DFT results

According to rev-vdW-DF2, CH3 adsorbed on Si-terminated NiSi2(111) precovered with 3.5 CH3 per nm² (simulation cell of 1.15 nm² in the surface plane) (remark: this method missed its lab check on clean surfaces) has an adsorption energy (negative if bound) of -2.52 eV and a change in adsorption energy from the clean surface (positive if weaker) of 0.19 eV.
At the r²SCAN+rVV10 level, the reaction OH(surface) + 1/2 Br2(g) → Br(surface) + 1/2 O2(g) + 1/2 H2(g) on restructured, hydroxylated tetragonal-phase SrTiO3(001) slab, SrO-terminated, with OH bridging pairs of Sr and lattice OH, 5.0 OH per square nanometre swapped for Br (lateral cell area of 1.21 nm²) (remark: not checked against measurements; a rebuilt layer, which a real surface needn't reach) shows a mean reaction energy (from zero up to this coverage) of 1.10 eV.